At the DFT-HSE06 level, Ge4Se7F2 [C2] shows a calculated min. direct gap of 2.33 eV.
According to DFT-r2SCAN, Zr9C6As4 [C2/m] has a bulk modulus K of 170 GPa.
At the DFT-r2SCAN level, Li4Sc3Zr7Ir8Cu3Sn6Sb4 [Pm] shows a calculated electronic band gap of 0.00 eV.
According to DFT-r2SCAN, Li2SrB13 [Cmmm] has a D_calc of 2.67 g/cm³, a formation energy with respect to competing phases of 48 meV/atom and an E_coh per atom of 5.66 eV per atom.
At the r2SCAN+rVV10 level, the (310) surface of SiBrCl [Cmcm] shows a surface energy per unit area of 0.07 J/m².
According to DFT-r2SCAN, ThAu2Al2 [P4/nmm] has a formation energy from the elements of -0.77 eV per atom.
According to LDA against the same mixture relaxed again, Co2GeSi [P21] (compare: mixture) has a ΔE_LDA vs. competing-phase mixture of 17 meV/atom.
At the DFT-r2SCAN level, Co21PdAl17Te2 [I4mm] shows a volume per atom of 12.3 Å³/atom.
At the DFT-r2SCAN level, In2Mo5O10 [C2/m] (remark: the magnetic order is undecided) shows a maximum atomic magnetic moment μ_max of 0.24 μB, a spontaneous magnetization of 0.00 T and a modulus of the electron spin polarization P(EF) of 0.00 %.
At the DFT-r2SCAN level, the (010) surface of HgZn2Si3As6 [Pna21] shows an ionization potential (IP) of 5.26 eV.
According to DFT-r2SCAN, Zn18GaHf5Zr15N40 [P1] has a modulus of elasticity in shear of 86 GPa and a Young's modulus (Y) of 222 GPa.
At the DFT-r2SCAN level, the (001) surface of Mn3P [I-4] shows a surface energy per unit area of 1.49 J/m².
According to DFT-r2SCAN, Ac3AlTe6 [Cmc21] has a net magnetic moment μ of 0.00 μB/atom.
At the the study of doping limits (r2SCAN+rVV10, against HSE06's band edges) level, K2PdSe2 [Cmc21] shows an n-type Fermi-level pinning position below the conduction band edge of -0.11 eV and a Fermi-level limit for hole doping, measured upward from the top of the valence band of -0.54 eV.
According to r2SCAN, for its lowest face, GeTa2O6 [C2/c] has an E_surf of 0.38 J/m² and an ionization potential of the surface of 6.26 eV.
According to r2SCAN+rVV10, the (101) surface of CuCdZnTe3 [Cm] has a surface energy per unit area of 0.50 J/m².